We ran r2SCAN on F on O's site in amorphous In-Zn oxide (In:Zn = 1:5) (mean over sites) (remark: a learned potential made the glass; not checked against measurements; the sites that gave a value needn't be typical; some of the neutral vacancies are shallow in r2SCAN, and may ionise in a larger cell) and found that its Fermi level, counted upwards from the conduction band minimum, at which the ion takes two electrons and parts into a neutral O vacancy and a distant ion (charge +1) is 1.04 eV.
We ran HISS on the O-site F dopant in amorphous InGaZnO (In/Ga/Zn = 10/1/1) (at the position of a host O atom formerly bound to In (2.09 Å), In (2.15 Å) and In (2.18 Å)) (remark: a learned potential made the glass; not checked against measurements; one site in one model) and found that its Fermi level, counted upwards from the conduction band minimum, at which the ion takes two electrons and parts into a neutral O vacancy and a distant ion (charge +1) is 0.69 eV.
When fluorine substituting for oxygen in amorphous InGaZnO₄ with a low density of 4.75 g/cm³ (at the oxygen site bound to gallium at 1.86 and 1.89 Å and to indium at 2.23 Å before defect formation) is calculated with HSE06 (relaxed in HSE06) (remark: a learned potential made the glass; not checked against measurements; one site in one model), the Fermi level, counted upwards from the conduction band minimum, at which the ion takes two electrons and parts into a neutral O vacancy and a distant ion (charge +1) is 0.38 eV.